r²SCAN predicts that HgInS2 (R-3m, no. 166) has a formation energy of -0.43 eV per atom. HSE gives Sr16Ti15TeO48 (R3m, no. 160) (non-spin-polarized) a density of 5.17 g/cm³. r²SCAN predicts that Hf5ZrZn6 (Cmmm) has a formation energy of -0.25 eV per atom. r2SCAN+rVV10 predicts that Si20S39 (P1) has a magnetic moment of 0.00 μB per atom. HSE predicts that Li7BiTe2 (I4/mmm, no. 139) has a computed least direct gap of 2.20 eV and a computed band gap with spin-orbit coupling of 1.25 eV. BEEF-vdW, on RPBE's structures predicts that a Cu4Si(121) slab (I4/m, no. 87) has an adsorption energy of OH by BEEF-vdW of -0.27 eV, an adsorption energy of Cl by BEEF-vdW of -0.97 eV and an adsorption energy of Cl less that of OH by BEEF-vdW of -0.70 eV. GGA-PBEsol predicts that a neutral O monovacancy in magnesium orthovanadate (Cmce, no. 64) (μ_O at the O-rich limit) has a formation energy of 5.38 eV. DD-r2SCANH with spin-orbit coupling predicts that Cs2MgGeTe2Se2 (P-421m) has a computed band gap of 2.36 eV.